Computed values

Calculations on a B_Si-Mnᵢ pair in diamond cubic Si (charge 0, Cs but nearly C3v symmetry) with r2SCAN yield a mean B–Si distance over 4 neighbors of the defect B atom in a 64-site cell with one k-point of 2.137 angstrom and a total spin moment m_spin of 4 Bohr magnetons.